Calculations on the gas-phase reaction BMe2(SH) → BMe2 + SH with PBE0-D3(BJ) yield an interatomic distance from boron to the sulfur atom of the leaving ligand in the reactant of 1.796 angstrom, a total Wiberg-Mayer bond index to the leaving ligand of 1.36, a relaxed force constant of the dissociating bond of 313 N/m, a q$_{Bader}$(LG), reactant (LG = leaving group) of -0.63 e and an electronic dissociation energy to frozen fragments of 470 kJ/mol.
With DFT-r2SCAN, we obtain for wurtzite Al0.83Sc0.17N with compensating vacancies on 4.17% of the cation sites and compensating vacancies on 4.17% of the N sites (stress-free, one quasi-random Al38Sc8N46 cell) (remark: the same calculation in r2SCAN+rVV10 missed its lab check) an ε$_{∞}$,⊥ of 4.71 and a high-frequency dielectric constant parallel to the c axis of 4.83.
With ωB97M-V with measured sublimation enthalpies and rev-vdW-DF2's formation energy of the solid, we obtain for the conversion of MoI$_{4}$(g) + 6 SiH$_{3}$Cl(g) into MoSi$_{2}$(s) + SiI$_{4}$(g) + 3 SiCl$_{2}$(g) + 9 H$_{2}$(g) (remark: this method missed its lab check) a ΔH$_{rxn}$(298 K) of -0.43 eV.
Calculations on a Si vacancy with added 2 H near the interface of SiO2 on the polar faces of 4H-SiC (in the 4H-SiC, 3.2 Å away from interface 1 with SiO$_{2}$, Si face (0001)) with DFT-HSE06 (remark: one site in one model; the defect moves or rebonds away from this site; not checked against measurements) yield a reaction energy of defect passivation against molecular H$_{2}$, with the Fermi level half the band gap above the 4H-SiC valence band edge (positive if endothermic, negative if exothermic) of -3.27 eV.
Calculations on the aqueous half-reaction [RuO3(OH)(H2O)] + e⁻ ⇌ [RuO3(OH)(H2O)]⁻ with r²SCAN-D4/SMD//B3LYP-D4 with no outer waters and a literature proton hydration energy (remark: the same calculation in ωB97M-V/SMD missed its lab check; the method's mean absolute error on like measurements is 0.26 V) yield an E° vs SHE of 0.89 V.
Calculations on polar orthorhombic (Pca2_1) Hf$_{0.5}$Zr$_{0.5}$O$_{2}$, La on 6.25% of cation sites, Ti on 3.12% of cation sites, compensating O vacancies on 1.56% of O sites (zero external stress, random alloy modelled by one Zr$_{15}$Hf$_{14}$La$_{2}$TiO$_{63}$ SQS) with DFT (LDA) (remark: not checked against measurements) yield an a-axis length of 5.212 angstrom, a unit-cell parameter b of 5.019 angstrom and a unit-cell parameter c of 5.053 angstrom.
With DFT-r2SCAN, we obtain for a Zn atom (bonded to 3 O and 1 H; to 4 O without the defect; 1.78 Å from the defect) at an O vacancy holding one H (charge -1; as H on metal; the missing O was bonded to 2 In, 1 Ga and 1 Zn; nearest metals Zn at 1.9 Å, Ga at 2.0 Å, In at 2.6 Å, In at 2.8 Å and Ga at 3.2 Å) in low-density non-crystalline InGaZnO$_{4}$ (mass density 5.53 g/cm³) (remark: not checked against measurements; a learned potential made the glass; metals trap two of the electrons, and in HSE06 such forms are almost never as stable as charge +1; without the cell's charged background, about 0.2 eV higher per unit of positive charge; with the core hole its sign may differ) an initial-state ΔBE(Zn 1s) vs. the Zn mean in the defect-free film of 0.87 eV and an initial-state Zn 1s core-level shift (CLS) from the same atom's binding energy in the pristine structure of 0.84 eV.
With DFT-r2SCAN, we obtain for an O atom (bonded to 2 In and 1 Ga; 3.97 Å from the defect) at interstitial H (charge +1; as a hydroxyl; nearest metals Ga at 2.4 Å, In at 2.6 Å, In at 2.9 Å, In at 2.9 Å and In at 3.1 Å) in a-In–Ga–Zn–O with cation ratio In:Ga:Zn = 3:2:1 (remark: such values missed their lab check; a learned potential made the glass; includes a lasting rearrangement of the glass) a C_Q (e²qQ/h) of ¹⁷O of 5.08 MHz and an electric field gradient asymmetry parameter of 0.26.
Calculations on the gas-phase dissociative ionization e⁻ + WPhF5 → WPhF4 + F⁺ + 2 e⁻ with PBE0-D3(BJ)//ωB97X-D3(BJ) (remark: not checked against measurements) yield a 0 K thermochemical threshold energy of 21.44 eV.
With optB88-vdW//rev-vdW-DF2, we obtain for AlCpCl2 adsorbed on Al-terminated θ-CuAl2(001) (remark: the same calculation in rev-vdW-DF2 missed its lab check) a binding energy to the surface (negative if bound) of -1.89 eV and an energy of formation from Al(s), CH$_{4}$(g), HCl(g) and H$_{2}$(g) of 1.53 eV.
With ωB97M-V//ωB97X-D3(BJ), we obtain for the gas-phase dissociation Ta(SiCl3)Cl4⁺ (rearranged) → TaCl4⁺ + SiCl3 (remark: not checked against measurements) a D(0 K) of 1.05 eV.
Calculations on P replacing O in monoclinic HfO$_{2}$ [P2$_{1}$/c] (O site with 4 Hf ligands, mean bond length 2.20 Å, net spin moment 1 μB when the charge is +4 and 0 μB when it is +3) with HISS (remark: it has rearranged away from the named sites; one charge is never the lowest (negative U); an unsure charge correction) yield a mass-weighted displacement ΔQ between charge states +4 and +3 of 2.57 amu^½ Å and a peak atomic displacement for the +4/+3 charge-state pair of 0.12 angstrom.
With r²SCAN+rVV10, we obtain for the initially clean (10$\bar{1}$0) surface of GaN after 1.0 N per nm² have each been replaced by 3 Cl (cell area 0.99 nm²) a vacuum potential energy step change from the unmodified surface, relative to the deep-slab potential of 1.19 eV.
Calculations on C2H4 adsorbed on Rh(211) with optB88-vdW//rev-vdW-DF2 (remark: the same calculation in rev-vdW-DF2 missed its lab check) yield a binding energy to the surface (negative if bound) of -1.56 eV and a formation energy relative to CH$_{4}$(g) and H$_{2}$(g) of 0.75 eV.
Calculations on vacancy-mediated migration of Ni in NZr [Fm$\bar{3}$m] (substituting for Zr, as a complex with a vacant Zr site) with HSE06 on r²SCAN geometries (remark: not checked against measurements; a hybrid on so coarse a k-mesh is unreliable in a metal; activation energies built on it missed their lab check) yield an activation energy for migration in three dimensions of 2.67 eV and a highest saddle-point energy for solute jumps, relative to the most stable solute–vacancy pair of 2.67 eV.
With r²SCAN + SOC, we obtain for TiNiSi-type LaPdSn (structure optimized with r2SCAN, axes chosen so that c > a > b) a ballistic conductance per unit area across the (001) plane of 0.289 ×10¹⁵ S/m², a ballistic conductance per unit area across the (100) plane of 0.310 ×10¹⁵ S/m², a ballistic conductance per unit area across the (010) plane of 0.440 ×10¹⁵ S/m², a ballistic conductance per unit area across the (110) plane of 0.403 ×10¹⁵ S/m², a ballistic conductance per unit area across the (101) plane of 0.315 ×10¹⁵ S/m² and a ballistic conductance per unit area across the (011) plane of 0.415 ×10¹⁵ S/m².